{"compound": "clean Co(0001)", "system": "surface Co atom (bonded to 9 Co, and to C of the adsorbate; 0.1 Å above the adsorbate-free surface's top heavy atom; one of 3 alike) beside reacted CF2 (split into CF (on Co) and F (on Co)), coverage 1.19 per nm²", "method": "r2SCAN+rVV10", "remark": "other products may be lower", "shortest bond length Co-Co [Å]": 2.42, "longest bond length Co-Co [Å]": 2.49, "bond length Co-C (to the adsorbate) [Å]": 1.88}